formula  symmetry  case  theory  remark  result
Al2 Cr2 V3 (10-11)  #166  thickness t = 14.3 Å  SOGGA  doubtful  calculated E_gap 0.00 eV
PtO2  Pa-3  (111) surface, 8.5 Å film  PBEsol  -  E_vac − EF 6.70 eV
CuAs2Se  P3m1  sheet, 2 layers  MGGAC  -  electronic density of states near the Fermi level (within about 0.2 eV) 0.390 states/eV per atom
Ir1 Mg1 Sc1 Zr1 (110)  #216  thickness t = 4.7 Å  SCAN+rVV10  -  calculated E_gap 0.00 eV
In2 O5 Sr2 (100)  #12  thickness t = 4.8 Å  HSE06  -  E_vac − E_CBM 2.23 eV
P1 Pt6 Y2  #166  -  r²SCAN  -  electronic density of states near the Fermi level (within about 0.2 eV) 0.315 states/eV per atom
Ag1 F8 La2  #12  -  r²SCAN  -  cell length a 7.569 Å; cell length b 11.33 Å; unit-cell parameter c 4.423 Å; crystal density 4.883 g/cm^3; average nearest-neighbour interatomic distance 2.233 Å; angle β between the conventional lattice vectors a and c 105.5 degrees
Al2 As2 B1 P1 (11-20)  #156  thickness t = 9.4 Å  LDA  -  E_vac − E_CBM 4.63 eV
Al3 Ga1 Ge2 Mg2 N8  #8  -  PET-OMAD-S (machine-learned potential)  -  ΔEf -0.86 eV atom⁻¹
Ge1 Ir1 La1  #194  -  r²SCAN  -  electronic density of states near the Fermi level (within about 0.2 eV) 0.743 states/eV per atom
Cu2 Se4 Si1  #121  neutral Cu vacancy (VCu), 35-atom host supercell  LDA  -  electronic density of states near the Fermi level (within about 0.4 eV) 0.725 states/eV per atom
Hf6 Ir1 Sb2  #157  Bi substituting for Sb (BiSb), substitution level 1/6  TM  -  electronic density of states near the Fermi level (within about 0.4 eV) 0.623 states/eV per atom
As1 Li1 Sr1 (010)  #62  thickness t = 11.2 Å  r2SCAN+rVV10  -  E_surf 0.85 J/m2
Mg1 S4 Sc1 Ti1  #74  F substituting for S (FS) (next to 1 Mg, 1 Sc and 2 Ti), F doping level: 6.25%  r²SCAN  -  cell length a 7.426 Å; cell length b 7.502 Å; unit-cell parameter c 10.37 Å; ⟨d⟩ from the doped site to its 4 NNs 2.684 Å; per-atom volume change ΔV/V0 -0.740 %
Bi1 C1 Hf2 (11-20)  #194  thickness t = 5.1 Å  r²SCAN  -  electronic density of states near the Fermi level (within about 0.2 eV) 0.520 states/eV per atom
Rb2LiCdF6  Fm-3m  neutral F interstitial, 40-atom cell  r2SCAN+SOC  doubtful: the average over energy may be far from the value at the Fermi level itself, and can even change the other way  electronic density of states near the Fermi level (within about 0.4 eV) 0.440 states/eV per atom
Al1 Ni1 Ru1 Ti1  #216  neutral Ni vacancy (VNi), 32-atom supercell, referenced to the pure elements  HSE06  doubtful: it includes the strain energy of another functional's geometry  formation energy E_f 1.18 eV
Pb2 Se3 Tl2 (110)  #12  thickness t = 4.1 Å  r2SCAN+SOC  -  E_vac − E_CBM 3.62 eV
Ca1 Cu4 Si3  #123  -  optB88-vdW  -  electronic density of states near the Fermi level (within about 0.4 eV) 0.366 states/eV per atom
Co4 Ga3 Mn1  #166  neutral Co vacancy (VCo) (8-fold site), 32-atom host supercell  r²SCAN  -  mean outward relaxation of the nearest neighbours around the defect -0.057 Å; displacement d_max of the most displaced host atom 0.074 Å
Cr1 Fe2 V1 (110)  #216  thickness t = 8.0 Å  SOGGA  doubtful: it includes the strain energy of another functional's geometry  E_surf 3.22 J/m2
Bi1 Sc2 Se1  #12  -  r2SCAN+D3(BJ)+SOC  -  electronic density of states near the Fermi level (within about 0.4 eV) 0.500 states/eV per atom
Ag5 Pd4 Sn3  #156  In substituting for Sn (InSn) (next to 6 Ag and 6 Sn), substitution level 1/12  HSE06  doubtful: it includes the strain energy of another functional's geometry  substitutional energy -0.29 eV
Mo1 Si1 Ta1  -  (010) surface slab, ~12 Å slab cut parallel to {100} of the tetragonal parent structure, with Ti occupying the outermost Ta sites  HSE06  -  calculated E_gap 0.00 eV